DFT results

orthorhombic Hf2CuGe4 (space group Cmcm) by r2SCAN, with independent particles => film extinction coefficient at 365 nm 2.92, optical constant n of the film at a wavelength of 365 nm 2.98
alpha-samarium metal (space group R-3m) by r2SCAN, with independent particles => film extinction coefficient at 365 nm 3.06, optical constant n of the film at a wavelength of 365 nm 1.64
rhombohedral Hf2Mn3Ir (space group R-3m) by r2SCAN, with independent particles => film extinction coefficient at 365 nm 2.90, optical constant n of the film at a wavelength of 365 nm 2.67
cubic ScCu2Al (space group Fm-3m) by r2SCAN, with independent particles => film extinction coefficient at 365 nm 2.05, optical constant n of the film at a wavelength of 365 nm 3.02